TiPd4Zn3 (I4/mmm)
functional: DFT (r2SCAN)
E_form: -0.6 eV per atom

Fr2RbLaF6 (Fm-3m)
functional: DFT (r2SCAN)
E_form: -3.5 eV per atom

selenium (Se) (Cc)
functional: r2SCAN+rVV10
E_form: 0.1 eV per atom
measured: Se (amorphous, vitreous): formation enthalpy 0.0518 eV/atom (298 K)

C14H9CuN6S (Ama2)
functional: r2SCAN+rVV10
E_form: 0.1 eV per atom

LiOsO2F2 (P2_1/c)
functional: DFT (r2SCAN)
E_form: -2.0 eV per atom

PrNd2Pm3N6 (C2/m)
functional: DFT (r2SCAN)
E_form: -1.6 eV per atom

FeCo2InC (P4/mmm)
functional: DFT (r2SCAN)
E_form: 0.1 eV per atom

Sc2TiVO6 (R3)
functional: r2SCAN+U
E_form: -3.4 eV per atom

LaVN2 (C2)
functional: DFT (r2SCAN)
E_form: -1.4 eV per atom

orthorhombic KDP
functional: DFT (r2SCAN)
E_form: -2.0 eV per atom
measured: KH2PO4 (I-42d): formation enthalpy -362.7 kcal/mol (298 K)

YVFe10Co (Imm2)
functional: DFT (r2SCAN)
E_form: -0.1 eV per atom

Y3Fe2Si3 (Cmcm)
functional: DFT (r2SCAN)
E_form: -0.6 eV per atom

Na9FeMo6O24 (R-3)
functional: r2SCAN+U
E_form: -2.1 eV per atom

K2CeMgTe4 (P2/m)
functional: r2SCAN+rVV10
E_form: -1.3 eV per atom

Zr4ZnIn (C2/m)
functional: DFT (r2SCAN)
E_form: -0.2 eV per atom

LaFeIrGe2 (I-4m2)
functional: DFT (r2SCAN)
E_form: -0.6 eV per atom